First-principles data

ordered Ba₀.₂₅Sr₀.₇₅O [No. 65]
functional: r2SCAN
shear modulus: 52 GPa
Young's modulus: 130 GPa

TiIn [P4/mmm]
functional: r2SCAN
shear modulus: 57 GPa
Young's modulus: 143 GPa

CrPb₃O₆ [No. 36]
functional: r2SCAN+U
shear modulus: 9 GPa
Young's modulus: 26 GPa

AuTc₅Zr₆ [No. 71]
functional: r2SCAN
shear modulus: 73 GPa
Young's modulus: 191 GPa